Simulation summary

r2SCAN predicts that Co1 Gd1 Pb5 [#123] has a volume per atom of 26.5 Å^3/atom.

PBEsol gives Cu3 Pd4 Pt1 [#47] a ΔEf of -0.07 eV/atom.

r2SCAN gives LaHfAgN [Cmcm] a DOS near EF (about ±0.2 eV) of 0.387 states/eV per atom.

PBEsol predicts that Ba2 Ni1 O6 Pt1 [#156] has a volume per atom of 14.1 Å^3/atom.